Computed values

gaseous Nb(tBu)F4 (name: (tert-butyl)tetrafluoroniobium) was studied in binary-encounter-Bethe (BEB) theory on G0W0 levels//ωB97X-D3(BJ) (remark: not checked against measurements), where its total electron-impact ionization cross section at 12 eV equals 0.195 Å², its total electron-impact ionization cross section at 15 eV equals 1.06 Å², its total electron-impact ionization cross section at 20 eV equals 4.82 Å², its total electron-impact ionization cross section at 30 eV equals 11.2 Å², its total electron-impact ionization cross section at 50 eV equals 17.1 Å² and its total electron-impact ionization cross section at 70 eV equals 19.2 Å². Within r2SCAN, an O atom (bonded to 1 In and 2 Ga; 3.85 Å from the defect) at an O vacancy holding one H (charge -1; as H on metal; the missing O was bonded to 1 In and 2 Ga; nearest metals In at 1.8 Å, Ga at 1.8 Å, Ga at 2.4 Å, Ga at 3.2 Å and Ga at 3.3 Å) in amorphous In-Ga-Zn oxide (In:Ga:Zn = 1:4:1) (remark: not checked against measurements; a learned potential made the glass; metals trap two of the electrons, and in HSE06 such forms are almost never as stable as charge +1; without the cell's charged background, about 0.2 eV higher per unit of positive charge; with the core hole its sign may differ) is found to have an initial-state O 1s binding-energy shift (relative to its element's mean in the defect-free film) of 0.18 eV and an initial-state O 1s binding-energy shift (relative to the same atom without the defect) of -0.28 eV. Within r2SCAN, an O atom (bonded to 1 Ga and 2 Zn; 2.76 Å from the defect) at an O vacancy holding two H (charge +2; as one H on metal and a hydroxyl; the missing O was bonded to 2 Ga and 2 Zn; nearest metals Ga at 1.7 Å, Ga at 2.3 Å, Zn at 2.4 Å, Zn at 2.5 Å and Ga at 3.5 Å) in amorphous gallium zinc oxide with an atomic Ga:Zn ratio of 2:1 (remark: such values missed their lab check; a learned potential made the glass) is found to have a quadrupole coupling C_Q of ¹⁷O of -4.58 MHz and a field-gradient asymmetry η of 0.89. MoCp(CO)2(NO) adsorbed on Mo(110) precovered with 4.6 O per nm² (supercell area of 1.75 nm²) was studied in r²SCAN+rVV10//rev-vdW-DF2 (remark: the same calculation in rev-vdW-DF2 missed its lab check on clean surfaces; an adsorbed state may be short-lived; it may split as it lands), where its change in adsorption energy from the clean surface (positive if weaker) equals 0.13 eV. a single Zr adatom on the Ru(10-10) surface was studied in transition-state theory on PBEsol (remark: the same calculation in r2SCAN+rVV10 missed its lab check on barriers), where its rate per path of hopping in the second easiest direction (25 °C) equals 1.8e-09 s⁻¹, its rate per path of hopping in the second easiest direction (100 °C) equals 2.5e-05 s⁻¹, its rate per path of hopping in the second easiest direction (250 °C) equals 1.3 s⁻¹ and its rate per path of hopping in the second easiest direction (400 °C) equals 570 s⁻¹. Within PBEsol, copper diffusion along the coincidence-site-lattice interface between rhodium (111) and titanium-terminated TiN(111) (domain-matched at 16:13 surface unit cells, 13.9° twist, TiN carrying strains of -0.4% and -0.4%) (remark: the same calculation in r2SCAN missed its lab check; an idealized interface; metastable, as the host can rebuild around the defect) is found to have an energy of the pair of substitutional Cu and a vacancy on Rh sites above the most stable state of Cu there of 1.48 eV. solid Co(C13H24N2)(CH2SiMe3)2 (C13H24N2 has SMILES Cc1c(C)[n+](C(C)(C)C)[c-]n1C(C)(C)C, CH2SiMe3 has SMILES C[Si](C)(C)[CH2-]) (molecular solid, space group: P21/c, formula units per primitive cell: 4) was studied in rev-vdW-DF2 (remark: this method missed its lab check on differences between like compounds; this functional's sublimation energies depend on the pseudopotentials), where its static sublimation energy (no vibrations) equals 163.4 kJ/mol, its sublimation enthalpy at 298 K (estimated as the static energy minus 2RT) equals 158.4 kJ/mol, its energy to separate the crystal into unrelaxed molecules equals 167.5 kJ/mol and its energy change of a free molecule on relaxing from its shape in the crystal equals -4.1 kJ/mol. Interstitial H (1.3 Å outside the electrode's outer plane; nearest its centre are H at 0.0 Å, W at 1.9 Å and W at 1.9 Å) in a stack of monoclinic HfO2(010) between W(110) electrodes with 5.6 more O per nm² was studied in PBEsol on r²SCAN geometries (remark: atoms' shifts narrowly missed their lab check; one small model of the interface), where its initial-state W 4f binding-energy shift caused by the defect (one atom 1.9 Å from the defect's centre, the lower in value of 2 sorts there) equals 0.10 eV, its initial-state W 4f binding-energy shift caused by the defect (one atom 1.9 Å from the defect's centre, the higher in value of 2 sorts there) equals 0.22 eV, its initial-state Hf 4f binding-energy shift caused by the defect (one atom 2.2 Å from the defect's centre) equals 0.19 eV, its initial-state O 1s binding-energy shift caused by the defect (one atom 2.3 Å from the defect's centre) equals -0.04 eV, its initial-state O 1s binding-energy shift caused by the defect (one atom 2.4 Å from the defect's centre) equals 0.33 eV and its initial-state O 1s binding-energy shift caused by the defect (one atom 2.6 Å from the defect's centre) equals 0.12 eV. The etch step (*Ge)(*GeH)2GeCl + Cl(g) → (*GeH)2GeCl2 + *Ge• (Cl• breaking the Ge-Ge back bond) on (110) surface of germanium with one H atop every top-layer Ge atom (1.36 nm² supercell) was studied in r²SCAN+rVV10, where its length of the new Ge-Cl bond in the product equals 2.18 Å. Within optB86b-vdW on r²SCAN geometries, Os diffusion by exchange with a vacancy in ScAl (Pm-3m, #221) (starting from Os_Sc + V_Sc, lowest-energy pair with Os moved to the Al site) (remark: not checked against measurements; activation energies built on it missed their lab check) is found to have a migration barrier (in all three dimensions) of 1.81 eV and a top of the highest hop in which the guest moves (above the lowest guest-vacancy pair) of 1.81 eV. Within HSE06 (relaxed in HSE06), amorphous indium tin zinc oxide (In:Sn:Zn = 4:1:1 in atomic ratio) with interstitial hydrogen (model 3 (150 atoms/cell), Fermi level at E$_C$, reservoir ½H$_2$) (remark: a learned potential made the glass; not checked against measurements; includes a lasting rearrangement of the glass) is found to have a formation energy at the most stable site (charge -1, as a hydroxyl beside two trapped electrons) of 0.41 eV. the ionizing electron–BCl$_2$(NC$_4$H$_8$) collision in the gas phase that yields the BCl$_2$ cation, a neutral NC$_4$H$_8$ fragment and 2 free electrons (ligand: pyrrolidino) was studied in r²SCAN-D4//ωB97X-D3(BJ) (remark: not checked against measurements), where its thermochemical threshold energy at 0 K equals 12.47 eV. Cleavage on the (111) plane of SrTiO3 (Pm-3m) (cubic perovskite structure, a cut that shares one atomic plane's atoms between the two sides, with O outermost on one side and Sr and O on the other) was studied in r2SCAN (remark: not checked against measurements; in r2SCAN the structure is unstable, or nearly so, even before it's strained; may depend on the slab's thickness), where its relaxed work of separation (both faces together, in the 1×1 cell) equals 3.35 J/m². Within r²SCAN+rVV10, the band of the free N-H stretch of hydrogen-bonded NH2 bonded to Hf and Si (one mode per cell) at the reacting site after the step N-HfCl2(NH2)* + NH3 → N-HfCl(NH2)2* + HCl (earlier: HfCl4 binds at N-H and loses Cl as HCl, then NH3 replaces the grafted group's Cl with NH2, releasing HCl) on (0001) face of beta-Si$_3$N$_4$ carrying 6.0 NH$_2$ sites and 6.0 NH sites per nm² (1.5 nm² surface cell) (remark: not checked against measurements; the product may have lower forms) is found to have an infrared intensity (per cell, field normal to the surface) of 6.8 km/mol. Al/Ru-terminated RuAl(110) with O in a subsurface interstitial position (weakest-bound O at 5.3 atoms/nm² (4/cell), most stable site at 2.15–4.3 Å depth, others still adsorbed) was studied in r²SCAN+rVV10 on rescaled rev-vdW-DF2 geometries (remark: the same calculation in rev-vdW-DF2 missed its lab check on pure metals; the slab may have a lower magnetic state), where its energy relative to O on the surface equals 2.33 eV. Within optB86b-vdW on r²SCAN geometries, Cr on the Mo site in molybdenum monocarbide (P-6m2, #187) (remark: not checked against measurements) is found to have a solution energy (against bulk Cr and bulk Mo) of 0.66 eV.